Simulation summary

Formula, Symmetry, Method, Result
NiAs-type PtSb, -, DFT-r2SCAN, mean Bader basin volume (Pt) 21.1 Å³; mean Bader basin volume (Sb) 20.7 Å³
Ti₃Al₂Sn, Cmmm, DFT-r2SCAN, resistivity times mean free path along worst axis 27.6 ×10⁻¹⁶ Ω m²
Y₄CTe₃, Cmmm, r²SCAN+rVV10, calculated band gap 0.00 eV
InSb₃, Amm2, r²SCAN+rVV10, reflectance (450 nm) 72 %; reflectance (550 nm) 71 %; reflectance (633 nm) 69 %; reflectance (650 nm) 68 %
C8H12MgN2O8, P21/c, DFT-HSE06, calculated band gap 5.71 eV
YTi2CoIr, I4mm, DFT-r2SCAN, resistivity times mean free path along worst axis 18.2 ×10⁻¹⁶ Ω m²
C₂₃H₄₀N₂O₅, P1, r²SCAN+rVV10, mean Bader charge (C) 0.30 e; mean Bader charge (H) 0.05 e; mean Bader charge (O) -1.22 e; mean Bader charge (N) -1.30 e
L21 GdAu₂In, -, DFT-r2SCAN, log moment slope with log volume 0.04; hydrostatic bulk modulus 97.1 GPa